Calculated properties

We ran optB88-vdW//r2SCAN+rVV10 on the reaction HfCl4 → HfCl3* + Cl* (opening one of the surface's Si-O bonds) on α-cristobalite SiO2(101) at a coverage of 4.9 Cl nm⁻² (A = 1.63 nm² per cell) (remark: not checked against measurements) and found that its reaction energy (from the separated reactants to the adsorbed products) is 1.45 eV.
When iridium incorporated on the gallium sublattice in monoclinic IGZO [No. 10] (Ga and Zn ordered in rows, charge +1, spin 1/2, about Cs symmetry, nucleus: Ir with 5 O at 1.89 to 2.06 Å, part of the defect and with the most spin) is calculated with HSE06 (remark: transition-metal guests' couplings missed their lab check; much of the isotropic part may be the PAW potential's error; the PAW potential made test molecules' isotropic parts too large; the orbital term is left out, and may be large; the isotropic part lacks core polarization; in a test radical the isotropic part was over 25% off the all-electron value), the principal ¹⁹³Ir hyperfine value (smallest in size) is -49.6 MHz, the principal ¹⁹³Ir hyperfine value (middle in size) is -73.2 MHz and the principal ¹⁹³Ir hyperfine value (largest in size) is -135 MHz.
We ran PBEsol on r2SCAN geometries on the model's 2 Ti atoms bonded to three O and two N in the electrode in a stack of MIM structure with a monoclinic HfO2(010) dielectric, TiN(001) electrodes and 7.5 × 10¹⁴ cm⁻² of excess O (remark: atoms' shifts narrowly missed their lab check; one small model of the interface) and found that its mean initial-state Ti 2p binding-energy shift (relative to the mean line inside the electrode) is 0.77 eV, its lowest initial-state Ti 2p binding-energy shift (relative to the mean line inside the electrode) is 0.77 eV and its highest initial-state Ti 2p binding-energy shift (relative to the mean line inside the electrode) is 0.77 eV.
When a Mo atom (in Cl2HMoO2; bonded to 2 O, H and 2 Cl) of reacted MoO2Cl2 (turned into Cl2HMoO2 (with H from the slab, on Si)) on Si(110) with a full monolayer of H, one bound to each top Si atom (0.80 nm⁻² coverage) is calculated with PBEsol ΔSCF on r2SCAN+rVV10 geometries (remark: not checked against measurements; other products may be lower; less sure, as electrons probably drifted into a level that the hole pulls down; less sure for a transition metal in a compound), the core-level Mo 3d5/2 binding-energy shift (relative to Mo bonded to 2 O and 2 Cl in gaseous MoO2Cl2) is -3.80 eV.